Simulation summary

HISS run on Ga dangling bond (backed by three As) with added OH near the interface of Al2O3 on In0.5Ga0.5As(110), depth 1.1 Å in In0.5Ga0.5As from interface 1, upper In0.5Ga0.5As(110)/Al2O3 interface (remark: one site in one model; shallow levels aren't counted; a lower structure may be missing; the passivant also bonds to other atoms) finished: charge state with the lowest formation energy at every Fermi level in the In0.5Ga0.5As gap = 0.00 e